First-principles data

Within r2SCAN, BaCo2F6(11-20) (space group P-31m, trigonal) (10.6 Å slab) is found to have a largest spin moment on one atom of 2.677 μB.

A vanadium dopant on a Sc site in YScO2 (space group R-3m, rhombohedral) (on 1 of 7 sublattice sites) was studied in PBEsol, where its largest spin moment on one atom equals 1.407 μB.

KCr5Se8 (space group C2/m, monoclinic) was studied in TASK, where its largest spin moment on one atom equals 3.483 μB.

Within PBEsol, a neutral U-on-Ba antisite in Ba2UZnO6 (space group Fm-3m) (40-atom cell) (remark: doubtful) is found to have a largest spin moment on one atom of 1.269 μB.

The (0001) surface of MnFe3 (space group P63/mmc) (9.7 Å film) was studied in r2SCAN, where its largest spin moment on one atom equals 4.072 μB.

U2N2Te(101) (space group I4/mmm, tetragonal) (7.3 Å slab) was studied in HISS, where its largest spin moment on one atom equals 1.628 μB.

A (010)-cut slab of Ag2Cu2TeO6 (approximately 9 Å thick, indexed in the unit cell of the ordered structure) was studied in r2SCAN (remark: not the ground state), where its largest spin moment on one atom equals 0.630 μB.

Within r2SCAN, orthorhombic GdInO3 is found to have a largest spin moment on one atom of 6.918 μB.

Cd12Zn4S4AsSe11 (space group P3m1, trigonal) was studied in GAM (remark: doubtful: the moment doesn't fit the electron count, so bands are partly filled on this k-mesh), where its largest spin moment on one atom equals 0.188 μB.

Within mBEEF, CrSbS3(001) (space group Pnma, orthorhombic) (12.5 Å slab) is found to have a largest spin moment on one atom of 3.124 μB.

The (001) surface of wolframite-type FeVO4 (space group P2/c) (4.8 Å film) was studied in TASK (remark: not the ground state), where its largest spin moment on one atom equals 4.101 μB.

Within PBEsol+U, VAlO3(100) (space group P2_1/m, monoclinic) (14.7 Å slab) (remark: not the ground state) is found to have a largest spin moment on one atom of 1.968 μB.